## tetragonal NaAgCdSnO4 [I-4]
GW (G0W0@r2SCAN) results
theoretical band gap: 1.54 eV

## cubic Ba2ZrGeO6 [Fm-3m]
HSE06+BSE results
lowest direct exciton binding energy: 0.633 eV
BSE refractive index at 589 nm: 2.136

## hexagonal YMg5 [P6/mmm]
HSE06 results
volume: 25.1 A^3/atom

## InAl2GaPSb3 [Cm]
PBEsol results
volume: 27.8 A^3/atom

## orthorhombic Hg4MgSe2Te3 [Imm2]
r2SCAN results
formation enthalpy: -0.41 eV/atom

## cubic CaMgIn2 [Fm-3m]
PBEsol results
polycrystalline longitudinal sound velocity: 3.729 km s⁻¹
transverse acoustic velocity v_T in polycrystalline form: 2.046 km s⁻¹
θ_D^el: 233.6 K

## NaSrIrH6 [F-43m]
LDA results
bulk modulus K: 47 GPa

## tetragonal VTiCN [P4/nmm]
PBEsol results
remark: without LO-TO splitting
top zone-centre optical mode: 683 cm^-1

## Pb5Se4Te [R-3m]
PET-MAD-S 1.6 (machine-learned potential) results
wavenumber of the lowest-lying optical phonon at the Brillouin zone centre (negative if imaginary): 27.43 cm^-1

## Pd4Al3In5 [P-43m]
PBEsol results
formation enthalpy: -0.43 eV/atom

## monoclinic Ca2MgTeO6 [C2/m]
MACE-MPA-0+D3(BJ) (machine-learned potential) results
wavenumber of the lowest-lying optical phonon at the Brillouin zone centre (negative if imaginary): 84.18 cm^-1

## rhombohedral Pb4MgS4Se [R-3m]
PBEsol results
volume: 24.6 A^3/atom

## rhombohedral SnHfO3 [R3m]
LDA results
conduction-band effective mass: 0.41 m_0

## tetragonal Cu8Ag [I4/mmm]
PET-OMat-S (machine-learned potential) results
wavenumber of the lowest-lying optical phonon at the Brillouin zone centre (negative if imaginary): 113.7 cm^-1

## trigonal MgBeZnSe3 [P3m1]
MACE-MPA-0 (machine-learned potential) results
bulk modulus K: 59 GPa

## cubic LiAlC [F-43m]
WC results
wavenumber of the lowest-lying optical phonon at the Brillouin zone centre (negative if imaginary): 525.2 cm^-1